## trigonal Ru₉Ir₇ intermetallic in P3m1, #156, Pd-for-Ru substitution (PdRu) (site 7 of 9), 11.1% Pd-doped
rSCAN results
electronic DOS in a window of about ±0.4 eV centered on the Fermi energy: 0.936 states/eV per atom

## rhombohedral Hf₃Rh₄In intermetallic in R-3m, #166, neutral Hf vacancy (VHf) (8-fold site), supercell size: 32 atoms, reference: pure elements
PET-OMAD-S (machine-learned potential) results
E_f: 2.50 eV

## tetragonal TiAgAl₂ intermetallic in P4mm, #99, neutral Al vacancy (VAl) (next to 8 Al and 4 Ti), supercell size: 32 atoms, reference: pure elements
SevenNet-0 (machine-learned potential) results
E_f: 1.27 eV

## MoNi2Si3 in R3m
HSE06 results
calculated bandgap: 0.00 eV

## (110) tetragonal In₂PBi surface in I-42d, #122, film 4.5 angstroms in thickness
HISS+SOC results
ionization potential: 5.19 eV

## tetragonal Pt₈Ni intermetallic in I4/mmm, #139
MEAM (force field) results
C44: 81.05 GPa
νH: 0.388
polycrystalline longitudinal sound velocity: 4.237 km/s
transverse wave speed cT in a polycrystalline solid: 1.813 km/s
Debye temperature from elastic constants: 249.4 K

## Mo2SSeTe2 in Pm, neutral S-on-Mo antisite (next to 1 S, 1 Se and 4 Te), 36-atom cell
r2SCAN+rVV10 results
total magnetization of the cell: 0.000 μB
maximum spin magnetic moment on a single atom: 0.206 μB

## tetragonal AuHf intermetallic in P4/nmm, #129
r²SCAN results
lattice constant a: 3.484 Å
lattice constant c: 6.324 Å
measured: a = 3.46 Å (TiCu type (B11))

## Cr3Si-type Nb₃Al, Cu-for-Nb substitution (CuNb), on 1 of 24 sublattice sites
r²SCAN results
energy of substitution: 0.28 eV

## triclinic Cu₁₀Sn₅Te₁₃I₂ in P1, #1, pair in the close arrangement
BEEF-vdW results
remark: doubtful: it includes the strain energy of another functional's geometry
E_int of the pair (< 0 for attraction): 0.202 eV

## monoclinic W₂SnS₅Te in Cm, #8, isolated sheet, 1-layer-thick film
rVV10 results
remark: doubtful
ionization potential: 5.90 eV

## tetragonal palladium copper gallium arsenide Pd₄CuGaAs in P4/mmm, #123, neutral interstitial He (Heᵢ), supercell size: 28 atoms, reference: pure elements
r2SCAN+D3(BJ)-ATM results
E_f: 1.38 eV

## Sr4SnO6 in R-3c
HSE06 results
optical absorption threshold at 10 per micron: 5.752 eV
589 nm reflectivity: 9.301 %
refractive index at 589 nm: 1.878
optical constant k at λ = 589 nm: 0.000
refractive index at 193 nm: 2.404
optical constant k at λ = 193 nm: 0.445

## orthorhombic Ca₂BN₂F in Pnma, #62, Ni-for-B substitution (NiB), on 1 of 8 sublattice sites
r²SCAN results
remark: doubtful
calculated max. energy gap near EF: 1.802 eV

## trigonal MgYNi₂Ga₂ intermetallic in P-3m1, #164, (11-20) slab, film 6.2 angstroms in thickness
GGA-PBEsol results
electronic DOS in a window of about ±0.2 eV centered on the Fermi energy: 0.617 states/eV per atom

## tetragonal La₅Au intermetallic in P4/mmm, #123
GGA-PBEsol results
remark: without LO-TO splitting
highest optical phonon frequency at Γ: 103 cm-1